Computed values

[r2SCAN meta-GGA] InB3N4 [P-43m], at 12 GPa (remark: without LO-TO splitting): highest zone-center phonon frequency = 1058 cm-1
[DFT (PBEsol)] CuZrGe [I4/mmm]: elastic constant C33 = 286.4 GPa, elastic constant C44 = 73.90 GPa, resistivity times mean free path, ρλ (mean over directions) = 18.25 10⁻¹⁶ Ω m², resistivity times mean free path, ρλ (in the basal plane) = 16.95 10⁻¹⁶ Ω m², Poisson's ratio (Hill average) = 0.251, longitudinal speed of sound in a polycrystal = 5.772 km/s